{"formula": "CaCuOTe", "sg": "P4/nmm, tetragonal", "xc": "r2SCAN+D3(BJ)", "computed band-gap energy [eV]": 0.00}